Simulation summary

At the MACE-MPA-0 (machine-learned potential) level, Mo2CoNiSi2 (space group No. 166) (remark: doubtful: it relaxed to a cell whose proportions differ from the given one's by over 8%) shows a ΔHf of 0.12 eV/atom.

At the DFT-PBE level, LaLuO3 (space group P63/mmc) shows a ΔHf of -3.44 eV/atom.

At the DFT (LDA) level, Cs2LiSbI6 (space group No. 123) shows a ΔHf of -1.30 eV/atom.

At the revTPSS level, TaNbSi2 (space group No. 166) (remark: doubtful: it includes the strain energy of another functional's geometry) shows a ΔHf of -0.16 eV/atom.

According to PET-OMat-S (machine-learned potential), AuNiAl4 (space group No. 66) has a ΔHf of -0.34 eV/atom.

At the DFT-r2SCAN level, ZrO2 (zirconia) (space group No. 62) (remark: doubtful: it includes the strain energy of another functional's geometry) shows a ΔHf of -3.58 eV/atom. As measured, ZrO2 (phase not stated) has a formation enthalpy of -258.2 kcal/mol (298 K).

At the DFT-PBE level, BaSrZr2O6 (space group No. 38) (remark: doubtful: it includes the strain energy of another functional's geometry) shows a ΔHf of -3.25 eV/atom.

At the SevenNet-0+D3(BJ) (machine-learned potential) level, InGa3S4 (space group No. 156) shows a ΔHf of -0.68 eV/atom.